First-principles data

Calculations on Ta<sub>12</sub>WO<sub>33</sub> (C2) with r²SCAN yield a valence-band separation E<sub>v1</sub> − E<sub>v2</sub> of 0.23 eV.